RPBE on r²SCAN geometries gives an V atom dissolved interstitially in amorphous Ru50Ti50 (relaxed from the largest voids, site-averaged) (remark: not checked against measurements; a learned potential made the glass) an E_sol vs. bulk V of 0.17 eV. PBE0-D3(BJ)/SMD//B3LYP-D4 gives acid-promoted Hf-O bond hydrolysis of HfF3-OSi(OH)3 by H3O⁺ in aqueous solution (cluster model of Hf silicate) (3 more waters included explicitly, 1 mol dm⁻³ etchant, proceeds by hydrolysis) (remark: this method missed its lab check; B3LYP-D4 and ωB97M-V disagree, so the saddle may be misplaced; the metal has fewer neighbors than in many solids, so may react far more easily than its film; the metal may hold too few waters; ωB97M-V's barriers on metals are below measured ones; forms with a further bridge, which can be much lower, were left out) a maximum Gibbs energy rise from the reactants or any minimum to a later transition state at 25 °C of 31.0 kJ mol⁻¹ and a log10 of the Eyring rate constant per bond (s⁻¹) at 25 °C and 1 M etchant of 7.4. PBEsol ΔSCF on r²SCAN+rVV10 geometries gives a Cl atom (bonded to Ta, and to Hf of the surface; Cl-Ta 2.40 Å, Cl-surface Hf 2.85 Å) of intact adsorbed TaCl5 on HfO2(001) (monoclinic, clean surface) (adsorbed at a surface density of 0.95 × 10¹⁴ per cm²) (remark: its lab check passed, but had no case like this; the surface is metastable, as it has a lower form; at best metastable, as a reacted form is lower) a Cl 2p3/2 core ionization energy (relative to the vacuum level of the surface with no adsorbate, calibrated using one experimental peak) of 204.78 eV. hybrid DFT (HSE06) predicts that erbium incorporated on the hafnium sublattice in ordered Hf0.5Zr0.5O2 (P21) (alloy with an ordered atomic arrangement) (remark: the host's gap may be too narrow; not checked against measurements; 4f levels left out) has a transition level (+/−) above Ev of 0.81 eV and a transition level (+/−) below Ec of 4.92 eV. RPBE//rev-vdW-DF2 predicts that the reaction Ir(EtCp)(cod)* → Ir(cod)* + (EtCp)* on Ir(211) precovered with 5.5 H per nm² (1.82 nm² cell, cod: 1,5-cyclooctadiene) (remark: the barrier may be far too high, as the path may not begin at the reactant's lowest pose; the clean surface was searched harder than the layer; DFT didn't follow the whole path; it binds differently on the clean surface) has a transition-state energy relative to that on the clean surface, both referenced to the gas phase of 1.91 eV. HSE06 + a hydrogenic model with r²SCAN's band mass gives the lithium interstitial in zinc-blende ZnS (F-43m) (remark: a lower state may be missing; the host's gap may be too narrow; this method missed its lab check) a donor level (+/0) above Ev of 3.34 eV and a donor ionization energy (+/0) of 0.04 eV. LC-ωPBE-D3(BJ)/SMD//B3LYP-D4 gives the aqueous cleavage of the Mo-O bond of MoO2(OH)-OMoO2OH (a cluster model of MoO3) by F⁻ (6 further explicit waters, etchant at 1 mol/L, a path on which the metal first binds the new group) (remark: this method missed its lab check; no saddle was found, so a constrained structure stands in for it; includes the metal's uptake of water; the metal may hold too few waters; forms with a further bridge, which can be much lower, were left out) a free energy of the second transition state (Mo–O bond breaking) relative to the isolated reactants at 25 °C of -26.7 kJ mol⁻¹. transition-state theory on RPBE//r²SCAN+rVV10 predicts that the etch step (*N)2(*NH)SiH + HCl(g) → (*N)(*NH)SiHCl + *NH (HCl breaking the Si-N back bond (to *N)) on β-Si3N4(0001) with 6.0 NH and 6.0 Si-H per nm² (1.50 nm² supercell) (remark: r2SCAN+rVV10 missed its lab check on barriers) has a common logarithm of the rate in s⁻¹ per empty site for crossing the barrier from the gas at 1 Torr and 25 °C of -24.2, a common logarithm of the rate in s⁻¹ per empty site for crossing the barrier from the gas at 1 Torr and 250 °C of -12.8 and a common logarithm of the rate in s⁻¹ per empty site for crossing the barrier from the gas at 1 Torr and 600 °C of -6.6. r²SCAN+rVV10 predicts that the polar orthorhombic Pca21 phase of ZrO2 in which aluminum replaces 12.5% of the cations, filling consecutive cation planes normal to c one at a time, and 3.12% of the oxygen atoms are removed for charge balance (Zr28Al4O62 cell at its equilibrium lattice parameters) (remark: the polar phase is strongly distorted) has a mean Born effective charge on Al atoms of 3.25 e, a mean Born effective charge on Zr atoms of 5.28 e and a mean Born effective charge on O atoms of -2.59 e. DFT (r2SCAN) predicts that AlAs (F-43m) with Ge on 1.56% of the As sites (3.4×10²⁰ cm⁻³) (periodic array of neutral dopants, at the undoped r2SCAN lattice, no spin-orbit coupling) (remark: not checked against measurements; its carriers are neither clearly free nor bound; the valence band edge is ill-defined) has a computed centre of gravity of the impurity band in the band gap above the top of the valence band of 0.08 eV, a computed in-gap impurity band minimum (energy above the VBM) of 0.05 eV, a computed in-gap impurity band top (VBM = 0) of 0.15 eV, an electron occupancy of the impurity band in the bandgap of 70 %, an in-gap IB weight on Ge of 17 % and a contribution of the atoms neighboring Ge to the in-gap impurity band of 9 %. r²SCAN+rVV10//rev-vdW-DF2 gives the conversion of Al(N(CH3)2)F(ad) to AlF(ad) + N(CH3)2(ad) on the mixed Al/Ru termination of RuAl(110) (remark: this method puts whole depositions too far uphill; the slab's lower magnetic state isn't used) a reaction energy with each species adsorbed separately of 0.26 eV. transition-state theory with Eckart tunneling on PBE0-D3(BJ)//ωB97X-D3(BJ) predicts that Si(CH3)4 + GeH2 → CH3GeH2Si(CH3)2CH3 (insertion, gas phase) (remark: the same calculation in ωB97M-V missed its lab check on rates; may be far slower at low pressure) has a log10 k at 100 °C (high-pressure limit, k in cm³ molecule⁻¹ s⁻¹) of -21.5, a log10 k at 200 °C (high-pressure limit, k in cm³ molecule⁻¹ s⁻¹) of -19.9, a log10 k at 300 °C (high-pressure limit, k in cm³ molecule⁻¹ s⁻¹) of -18.8 and a log10 k at 400 °C (high-pressure limit, k in cm³ molecule⁻¹ s⁻¹) of -18.0.